First-principles data

At the r²SCAN+D3(BJ) level, a sheet of delta-GaSe (P63mc) (2 layers) shows a cleavage energy Ecl of 0.3 J/m2.
At the LDA level, a neutral Ga monovacancy (site 1 of 2) in trigonal AlGa₅N₆ (No. 157) (36-atom cell) shows a net spin magnetisation per cell of 2.936 Bohr magnetons and a largest on-site spin moment of 0.234 Bohr magnetons.
At the PBEsol level, a trigonal TaSi₃C₄(112̄0) slab (No. 156) (7.9 Å film) shows a workfunction of 4.3 eV.
At the PBE level, a monoclinic ordered W₀.₄Mo₀.₆(1 0 0) slab (No. 12) (6.5 Å film) shows a DOS near EF (about ±0.2 eV) of 1.093 states/eV per atom.
At the LDA level, a neutral Ti monovacancy in orthorhombic NbTiO₄ (No. 65) (24-atom cell, from the pure elements) shows a defect formation energy of 5.0 eV.
At the PBE level, rhombohedral AlInMgO₄ (No. 160) shows a hole effective mass (harmonic mean over directions) of 2.551 m₀.
At the r²SCAN+D3(BJ)-ATM level, a trigonal dipotassium hexafluorotitanate(101̄0) slab (No. 164) (4.9 Å film) shows an ionization potential of 7.6 eV.
According to LDA, a Mg substitutional on Sn in rhombohedral ordered Si₀.₅Ge₀.₃₇₅Sn₀.₁₂₅ (No. 160) (1 in 4) has a substitutional energy of 1.0 eV.
According to HSE06@PBE, an orthorhombic LaSO(1 1 0) slab (No. 64) (10.7 Å film) has a calculated minimum direct band gap of 2.995 eV.
At the PBEsol level, a tetragonal diiron silicide(0 0 1) slab (No. 139) (8.8 Å film) shows a workfunction of 4.6 eV.
At the r2SCAN level, an orthorhombic MoGeSi(1 0 0) slab (No. 31) (3.4 Å film) shows a workfunction of 4.5 eV.
According to MACE-MPA-0 (machine-learned potential), orthorhombic ordered CdZnSn₀.₅Ge₀.₅O₄ (No. 25) has a polycrystalline transverse sound velocity of 2.759 km/s and a Debye temperature from elastic constants of 394.0 K.
According to PBEsol, a tetragonal hafnium(IV) oxide(1 0 0) slab (No. 137) (3.6 Å film) has an E_vac − E_CBM of 2.2 eV. When HfO2 (phase not stated) is measured, the electron affinity is 2.7 eV.
At the LAK level, a neutral interstitial H atom in willemite-II trisilicon tetranitride (No. 220) (28-atom cell, Si-rich) (remark: doubtful: it includes the strain energy of another functional's geometry) shows a defect formation energy of 4.2 eV.
At the PBEsol level, orthorhombic ordered In₀.₈Ga₀.₂Sb₀.₈As₀.₂ (No. 44) shows a mixing energy relative to In₄GaAs₅ and In₄GaSb₅ in the Imm2 structure of 18.49 meV atom⁻¹.
At the r²SCAN0 level, a slab cut parallel to the (110) plane of Sc₂YN₃ (about 9 Å thick ({100} on the underlying cubic axes), with In for the outermost Y) shows an E_vac − E_CBM of 2.6 eV.